We ran LDA on a (001)-oriented film of thorium mononitride (ThN) (thickness: approx. 13 Å) and found that its electronic DOS in a window of about ±0.2 eV centered on the Fermi energy is 0.421 states/eV per atom.